At the r2SCAN+rVV10 level, the (100) GeSSe surface in P21/c, #14 shows a valence band maximum below the vacuum level of 6.3 eV. According to r2SCAN+U+rVV10, the (010) Cu2O4Ta surface in P-1, #2 has a valence band maximum below the vacuum level of 5.7 eV. According to r2SCAN meta-GGA, the (01-12) Au4O8Ti3 surface in R-3m, #166 has a valence band maximum below the vacuum level of 5.4 eV. According to r2SCAN meta-GGA, the (001) surface of Cs2CrO4 in Pnma (no spin) has a valence band maximum below the vacuum level of 5.4 eV. At the r2SCAN+rVV10 level, the (001) GaS3Sc surface in Pnma, #62 shows a valence band maximum below the vacuum level of 6.4 eV. At the r2SCAN meta-GGA level, the (010) Al2As3CdCs surface in Ama2, #40 shows a valence band maximum below the vacuum level of 3.0 eV. At the r2SCAN meta-GGA level, the (100) surface of NaSr2Si2PN6 in P21/c shows a valence band maximum below the vacuum level of 3.6 eV. At the r2SCAN meta-GGA level, the (001) CdO13Sn5Zr surface in C2/m, #12 shows a valence band maximum below the vacuum level of 7.3 eV. According to r2SCAN meta-GGA, the (100) surface of NaCuZnSiS4 in I-4 has a valence band maximum below the vacuum level of 5.5 eV. At the r2SCAN+rVV10 level, the (112) surface of PbS2 (lead disulfide) in I4/mcm, #140 shows a valence band maximum below the vacuum level of 4.3 eV. According to r2SCAN+rVV10, the (001) surface of Tl2ThTe3 in C2/m has a valence band maximum below the vacuum level of 4.4 eV. According to r2SCAN meta-GGA, the (100) surface of TlInCl2 in P213 has a valence band maximum below the vacuum level of 5.2 eV. At the r2SCAN meta-GGA level, the (11-1) surface of TlZnB5O10 in P21/c shows a valence band maximum below the vacuum level of 6.4 eV. At the r2SCAN+rVV10 level, the (110) tetragonal inverse spinel magnesium orthostannate surface shows a valence band maximum below the vacuum level of 6.0 eV. According to r2SCAN meta-GGA, the (001) ClLuO4W surface in P4/nmm, #129 has a valence band maximum below the vacuum level of 8.4 eV. According to r2SCAN+rVV10, the (001) MoPaSe16Ti2Zr4 surface in C2/m, #12 has a valence band maximum below the vacuum level of 5.9 eV. According to r2SCAN meta-GGA, the (100) O6SiTeZn surface in P42nm, #102 has a valence band maximum below the vacuum level of 8.2 eV. At the r2SCAN+D4 level, the (0001) AlSiTe3 surface in P-31m, #162 shows a valence band maximum below the vacuum level of 5.6 eV. According to r2SCAN meta-GGA, the (10-10) surface of La5Si3O13 in P63/m has a valence band maximum below the vacuum level of 4.1 eV. At the r2SCAN meta-GGA level, the (001) BiMgRb surface in P4/nmm, #129 shows a valence band maximum below the vacuum level of 2.0 eV. According to r2SCAN meta-GGA, the (001) GeO6Si2 surface in C2, #5 has a valence band maximum below the vacuum level of 8.8 eV. At the r2SCAN meta-GGA level, the (021) F4O4SSr3 surface in Pmma, #51 shows a valence band maximum below the vacuum level of 6.3 eV. According to r2SCAN meta-GGA, the (113) Ba5O4Te surface in Cmcm, #63 has a valence band maximum below the vacuum level of 3.5 eV. At the r2SCAN meta-GGA level, the (001) surface of KIn3Cr2V2Cl12 in C2 shows a valence band maximum below the vacuum level of 4.8 eV.